Computed values

HSE06 predicts that an O vacancy with added F near the interface of nitrided SiO2 on the polar faces of 4H-SiC (0.9 Å into the amorphous SiO2 from interface 1, the Si face, (0001), of 4H-SiC against nitrided SiO2) (remark: one site in one model; not checked against measurements) has a passivation reaction energy (negative if exothermic) exchanging atoms with F2 molecules (Fermi level at mid-gap of 4H-SiC) of -4.35 eV and a passivation reaction energy (negative if exothermic) from HF, releasing 1/2 H2 (Fermi level at mid-gap of 4H-SiC) of -1.44 eV.

HSE06 predicts that an O vacancy with added 2 F near the interface of SiO2 on Si0.75Ge0.25(110) strained to Si (0.3 angstroms inside the SiO2 (amorphous) from interface 1) (remark: one site in one model; not checked against measurements) has a passivation reaction energy (negative if exothermic) exchanging atoms with F2 molecules (Fermi level at mid-gap of Si0.75Ge0.25) of -8.02 eV and a passivation reaction energy (negative if exothermic) from 2 HF, releasing H2 (Fermi level at mid-gap of Si0.75Ge0.25) of -2.21 eV.